- amorphous Al24.3Zr9Si4.1O62.6: r²SCAN+rVV10 (remark: a learned potential made the glass; this method failed its lab check; its conductivities tend to be low) AF thermal conductivity at 100 K 0.476 W/(m K), AF thermal conductivity at 150 K 0.717 W/(m K), AF thermal conductivity at 200 K 0.899 W/(m K), AF thermal conductivity at 250 K 1.03 W/(m K), AF thermal conductivity at 400 K 1.26 W/(m K), AF thermal conductivity at 500 K 1.33 W/(m K)
- amorphous Si13.1Sr9Ti8.3Al7.1O62.5: r²SCAN+rVV10 (remark: a learned potential made the glass; this method failed its lab check; its conductivities tend to be low) AF thermal conductivity at 600 K 0.897 W/(m K)
- amorphous GeTeSe (atomic ratio Ge:Te:Se = 7:31:62): r²SCAN+rVV10 (remark: a learned potential made the glass) mass per unit volume 4.824 g/cm³, Young's modulus E 16.562 GPa, mean coordination number 2.213, average bond length 2.512 Å, formation energy 0.033 eV/atom
- amorphous FeCoP (atomic ratio Fe:Co:P = 59:21:20): r²SCAN (remark: a learned potential made the glass) mass per unit volume 7.355 g/cm³, mean coordination number 12.185, average bond length 2.547 Å, formation energy -0.121 eV/atom
- amorphous Al22.6Te14.5O62.9: r²SCAN+rVV10 (remark: a learned potential made the glass) mass per unit volume 4.423 g/cm³, Young's modulus E 95.111 GPa, average number of nearest neighbors per cation 4.389, average bond length 1.861 Å, formation energy -2.299 eV/atom
- amorphous B41N37H22 at 2.014 g/cm³: r²SCAN with HSE06's shift (remark: a learned potential made the glass; this method failed a lab check: refractive index) n at 633 nm 1.956
- amorphous Al12Ti4.6Te18.7O64.7: r²SCAN+rVV10 (remark: a learned potential made the glass) specific heat capacity in the harmonic approximation at 500 K 0.550 kJ/(kg K), specific heat capacity in the harmonic approximation at 600 K 0.571 kJ/(kg K)
- amorphous Si–Mg–B–O–N (25.7 at.% Si, 8.6 at.% Mg, 3 at.% B, 59.7 at.% O and 3.1 at.% N): r²SCAN+rVV10 (remark: a learned potential made the glass; this method failed its lab check; its conductivities tend to be low) AF thermal conductivity at 600 K 1.11 W/(m K)
- amorphous Zr11Si10.3Ti6.3Hf5.7O66.7: r²SCAN+rVV10 (remark: a learned potential made the glass; this method failed its lab check; its conductivities tend to be low) AF thermal conductivity at 100 K 0.392 W/(m K), AF thermal conductivity at 150 K 0.555 W/(m K), AF thermal conductivity at 200 K 0.675 W/(m K), AF thermal conductivity at 250 K 0.762 W/(m K), AF thermal conductivity at 400 K 0.910 W/(m K), AF thermal conductivity at 500 K 0.959 W/(m K)
- amorphous CaMgSi2O6, Ti on Mg's site, mean over sites: HSE (remark: this method missed its lab check; a learned potential made the glass; HSE06 spreads holes too much in silica; only 3 of 6 sites gave a value) vertical charge transition level above the VBM, charge +1 to 0 5.68 eV, vertical transition level (+1 → 0), depth below the conduction band minimum 0.13 eV
- amorphous Al23Si14.1O62.8: r²SCAN+rVV10 (remark: a learned potential made the glass) Cahill-Pohl lower limit to the thermal conductivity at room temperature 1.2 W/(m K), high-temperature amorphous limit of thermal conductivity (Cahill–Pohl) 1.5 W/(m K), vL 6.82 km s⁻¹, transverse acoustic velocity 3.96 km s⁻¹
- amorphous As49Sb16S22Se13: r²SCAN with HSE06's shift (remark: a learned potential made the glass) n at 1550 nm 3.299